DFT results

CuZn<sub>2</sub>GaS<sub>4</sub> (I-42m), +2% [001] uniaxial strain | PBEsol (remark: without LO-TO splitting) | maximum zone-center phonon frequency (no LO-TO splitting) 351 1/cm
TiSi<sub>4</sub>C<sub>5</sub> (R3m), (11-20)-plane biaxial strain: +2.4% | MACE-MPA-0 (machine-learned potential) | strain energy 15.21 meV per atom | average in-plane stress (tensile positive) 8.780 GPa